Calculated properties

orthorhombic ScIn2AlN4 [Cmmm] by TASK (remark: doubtful) => directionally averaged hole effective mass (harmonic mean) 0.465 m0
Li2HgSiS2Se2 [Fmm2] by mTASK (remark: doubtful) => directionally averaged hole effective mass (harmonic mean) 1.189 m0
trigonal Sc3InAl2N6 [P-3m1] by DFT (PBEsol) => directionally averaged hole effective mass (harmonic mean) 0.634 m0, Hill shear modulus 133.3 GPa, Young's modulus E in the Hill approximation 332.4 GPa, elastic stiffness c11 425.8 GPa, elastic stiffness c12 133.8 GPa
monoclinic Li2SrSnTeSe3 [Cm] by r2SCAN meta-GGA => directionally averaged hole effective mass (harmonic mean) 0.686 m0, largest normal-mode wavenumber at the simulation cell's Brillouin-zone center 341.1 1/cm, mixing enthalpy with respect to I-42m Li2SrSnSe4 and I-42m Li2SrSnTe4 10.26 meV atom⁻¹
tetragonal Li3AgBr4 [I-42m] by DFT (PBEsol) (remark: doubtful) => directionally averaged hole effective mass (harmonic mean) 1.280 m0
triclinic K2Al2SeS3 [P1] by WC => directionally averaged hole effective mass (harmonic mean) 2.496 m0, mixing enthalpy with respect to C2 KAlS2 and C2 KAlSe2 -1.484 meV atom⁻¹
monoclinic Li4AuI2Cl [P2/m] by PBEsol+D3 (remark: doubtful) => directionally averaged hole effective mass (harmonic mean) 0.447 m0
triclinic LiInSnTe3Se [P1] by mBJ => directionally averaged hole effective mass (harmonic mean) 0.440 m0
cubic NbRhPb [F-43m] by DFT (PBEsol) => directionally averaged hole effective mass (harmonic mean) 0.426 m0, Hill shear modulus 55.22 GPa, Young's modulus E in the Hill approximation 148.6 GPa, elastic stiffness c11 236.7 GPa, elastic stiffness c12 122.8 GPa
monoclinic SrSbS2Cl [C2/m] by r2SCAN+SOC => directionally averaged hole effective mass (harmonic mean) 2.372 m0
monoclinic SnGe3Se3Te [Pm] by DFT-LDA => directionally averaged hole effective mass (harmonic mean) 0.358 m0
monoclinic Li2CdSiSeTe3 [Cm] by HSE06 hybrid DFT (remark: doubtful) => directionally averaged hole effective mass (harmonic mean) 0.756 m0